DFT results

| compound | system | method | Mg–O(carboxyl) bond length [Å] | length of the shortest Mg–OH₂ bond [Å] | maximum Mg–O(water) bond length [Å] |
|---|---|---|---|---|---|
| aqueous [Mg(C4H5O6)(H2O)5]⁺ | octahedral, singlet, ligand bound by 1 carboxyl O, protonated at alcohol O ×2 and carboxyl O; ligand, in any protonation state: L-tartrate | B3LYP-D4/C-PCM with no outer waters | 2.049 | 2.090 | 2.104 |